compound; system; functional; remark; result
GaAs (F-43m) with Te replacing 3.12% of the As atoms (6.9×10²⁰ cm⁻³); neutral dopants arranged periodically, fixed undoped r2SCAN cell, without spin-orbit interaction; LAK on r2SCAN geometries; "not checked against measurements; the sampled k-points may miss some valleys"; height of the Fermi level above the conduction band bottom in the undoped crystal with the same free-electron density and a uniform neutralising background 0.592 eV
β-Si₃N₄(0001) with 6.0 × 10¹⁴ F/cm² and 6.0 × 10¹⁴ NH/cm², after taking up 5.3 × 10¹⁴ HF/cm²; 1.50 nm² slab cell; r2SCAN+rVV10; "a rebuilt layer, which a real surface needn't reach; from a provisional projection"; "mean pre-modification ICOHP of the unbroken back bonds to N for a lifted surface Si atom that binds 1 added F -8.49 eV; average ICOHP of the intact Si–N back bonds after modification for a lifted surface Si atom bonded to 1 added F -8.57 eV"